orthorhombic Y₂PdGe (Amm2) by WC => density of states within about 0.2 eV of the Fermi level 0.536 states/eV per atom, mean Fermi velocity 3.300 10⁵ m/s
Cd2SeTe (P3m1) by HSE06 => computed band gap 1.1 eV
Cs2NaZnF6 (Fm-3m), at 16 GPa by r2SCAN (remark: without LO-TO splitting) => highest zone-center phonon 501 cm⁻¹
TiSi (P4/mmm) by r2SCAN => volume 15 Å³ per atom
hexagonal K₂BrCl (P-6m2) by r2SCAN+D4 => mean electronic relative permittivity 2.044, long-wavelength refractive index (mean over directions) 1.430, birefringence (extraordinary less ordinary index) 0.032
cubic Cs₂NaCaF₆ (Fm-3m), at 6 GPa by HSE06 (remark: without LO-TO splitting) => highest zone-center phonon 445 cm⁻¹
marcasite-type RuN₂ by optB88-vdW => volume 9 Å³ per atom
rhombohedral ZnO (R3m) by PBEsol+D3 => computed band gap 0.9 eV; vs observed: ZnO (wurtzite, P63mc): band gap 3.44 eV (low temperature)
Sc3In3Sn2GeAl3 (P-1) by PBEsol => bulk modulus 76 GPa
tetragonal Hf₅NbPd₂ (I4/mmm) by SevenNet-l3i5 (machine-learned potential) => formation energy -0.4 eV per atom
rhombohedral NaZr₂PTe₂ (R-3m) by BLYP => density of states within about 0.2 eV of the Fermi level 0.303 states/eV per atom
Zn3CdSSe2Te (P1), +1.6% uniaxial strain along [001], other dimensions held by PBEsol => energy relative to the unstrained cell 1.838 meV/atom, uniaxial stress, positive in tension 1.512 GPa